DFT results

| crystal | case | functional | remark | result |
|---|---|---|---|---|
| Cu_Si substitutional defect at the (103) symmetric [010]-tilt grain boundary in C11b MoSi2 | 1 solute atom per 0.99 nm² | r²SCAN | not checked against measurements | E_seg at the most stable segregation site, relative to a substitutional site in bulk MoSi2 (negative if bound) -1.12 eV |
| tetragonal MoSi2(110) ∥ 3C-SiC(111) (Si-terminated) coincidence interface with B on an Si site | most compressed Si site substituted (one solute per 0.71 nm²), 4:9 commensurate cells, misorientation 0.1°, SiC strains -2% and -2.3% | r²SCAN | not checked against measurements; an idealized interface, with no sites tried inside the SiC | segregation energy relative to a substitutional site in bulk MoSi2 (negative = favorable segregation) 0.15 eV |
| Cl-on-Si substitution at the tetragonal-MoSi2(110)/wurtzite-AlN(000-1) coincidence interface, N-terminated on the AlN side | most compressed Si site substituted (one solute per 0.71 nm²), 4:9 commensurate cells, misorientation 0.1°, AlN strains -2.8% and -3.1% | r²SCAN | not checked against measurements; an idealized interface, with no sites tried inside the AlN | segregation energy relative to a substitutional site in bulk MoSi2 (negative = favorable segregation) -1.33 eV |